When interstitial Ar in ZrO2 (space group P42/nmc) is calculated with DFT-HSE06, the distance between Ar and its nearest neighbor Zr in the +4 charge state is 2.44 Å, the distance between Ar and its nearest neighbor O in the +2 charge state is 2.36 Å, the distance between Ar and its nearest neighbor O in the 0 charge state is 2.41 Å and the distance between Ar and its nearest neighbor O in the -1 charge state is 2.41 Å. When zinc-blende SiC (3C, F-43m) with 3.12% As substitution on the C sublattice (1.5×10²¹ dopants/cm³) (periodic array of neutral dopants, at the undoped r2SCAN lattice, no spin-orbit coupling) is calculated with TASK on r²SCAN geometries (remark: not checked against measurements), the electron Fermi energy (E_F − E_c) from the unperturbed host band structure at the same carrier concentration is 0.688 eV and the rigid-band density of states at the Fermi level of the undoped host at the same electron concentration is 3.7e+21 per eV per cm³. We ran rev-vdW-DF2//r²SCAN+rVV10 on the reaction Al(acac)* + F* + Hacac(g) → Al(acac)2* + HF(g) at a top Al atom (originally bonded to 5 F) on amorphous form of AlF3 (1.39 nm² cell) (remark: not checked against measurements; crowded by its periodic images; one site of one small amorphous model) and found that its energy of reaction for ligand uptake is -0.49 eV. When Si (space group Fd-3m) (under a constant hydrostatic tension of 2 GPa, in tension along [100], other stresses relaxed, stress and strain counted from the hydrostatic state) is calculated with RPBE, the true stress at 15% tensile strain is 17.7 GPa, the true stress at 17.5% tensile strain is 19.9 GPa, the true stress at 20% tensile strain is 21.7 GPa, the true stress at 22.5% tensile strain is 22.9 GPa, the true stress at 25% tensile strain is 23.8 GPa and the true stress at 27.5% tensile strain is 24.2 GPa. We ran PBEsol on HSE06 geometries on C on Al's site in α-Al2O3 (space group R-3c) (charge +2, spin 1/2, about C1 symmetry, nucleus: Al with 5 O at 1.80 to 1.93 Å, 1.88 Å from the atom with the most spin) and found that its aluminum-27 nuclear quadrupole coupling eQV_zz/h is 5.88 MHz and its site spin magnetisation (Voronoi-cell integration) is -0.002 electrons. When an O atom (bonded to 1 H at 0.96 Å and 2 Hf at 2.12 to 2.18 Å; 1.2 Å into the amorphous HfO2 from the interface) in a stack of amorphous HfO2 on single-layer WS2 is calculated with HSE06 on HSE06+D3(BJ) geometries (remark: one small model of the interface), the q_IAO(O) in the ground state is -0.78 e. When a Si atom (in a molecule with no bond to the surface; bonded to N and 3 C; one of 2 alike) of intact adsorbed SiMe3(NHSiMe3) on a-InGaZnO4 (6.9 OH/nm²) (coverage 0.86 per nm²) is calculated with r²SCAN+rVV10 (remark: one small patch, and a learned potential made the glass; the surface is metastable, as it has a lower form), the Si–N bond length is 1.76 Å, the Si–C bond length is 1.87 Å and the height h above the top non-H atom of the adsorbate-free slab is 1.7 Å. When the gas-phase dissociative electron attachment e⁻ + SiMe2(tBu) → SiMe2 + tBu⁻ is calculated with B2GP-PLYP-D3(BJ)//ωB97X-D3(BJ) (remark: not checked against measurements), the thermodynamic energy threshold E_thr at 0 K is 2.45 eV. We ran DFT-HSE06 on a C(i) center in beta-Ga2O3 (space group C2/m) (in its lowest form at each charge) (remark: not checked against measurements) and found that its CTL (+4/+2) referenced to the valence band edge, cell volume changed hydrostatically by -1.5% is 2.263 eV, its CTL (+4/+2) referenced to the valence band edge, cell volume changed hydrostatically by +1.5% is 2.318 eV, its (+4/+2) charge transition level above the VBM at -2% biaxial strain in the (001) plane is 2.162 eV, its (+4/+2) charge transition level above the VBM at +2% biaxial strain in the (001) plane is 2.335 eV, its ε(+4/+2) − E_VBM under [100] uniaxial stress at -1% strain is 2.287 eV and its ε(+4/+2) − E_VBM under [100] uniaxial stress at +1% strain is 2.292 eV. We ran PBE0-D3(BJ)//ωB97X-D3(BJ) on the gas-phase dissociative electron attachment e⁻ + Si(NMe2)3(OiPr) → Si(NMe2)2(OiPr) + NMe2⁻ (remark: not checked against measurements) and found that its thermodynamic energy threshold E_thr at 0 K is 3.66 eV. When a freestanding (110) thin film (t = 2.96 nm) of Al (space group Fm-3m) (21 atomic layers, 300 K, current along [001]) is calculated with DFT-r2SCAN (remark: not checked against measurements), the Sharvin conductance per width G_Sh/W at a Fermi-level offset of -0.2 eV is 44.5 G₀/nm, the Sharvin conductance per width G_Sh/W at a Fermi-level offset of -0.1 eV is 46.6 G₀/nm, the Sharvin conductance per width G_Sh/W at a Fermi-level offset of +0.1 eV is 44.3 G₀/nm and the Sharvin conductance per width G_Sh/W at a Fermi-level offset of +0.2 eV is 43.7 G₀/nm. When c-C(CH2CH3)CH2CH2CH2CH2CH/Mo(321) is calculated with optB88-vdW//rev-vdW-DF2 (remark: the same calculation in rev-vdW-DF2 missed its lab check), the energy of adsorption (negative = exothermic) is -1.91 eV and the formation energy ΔE_f with respect to gaseous CH4 and H2 is 4.42 eV.